DFT-r2SCAN predicts that SrMg2Cd3 in P6/mmm has a G of 29 GPa and an elastic modulus (E) of 71 GPa.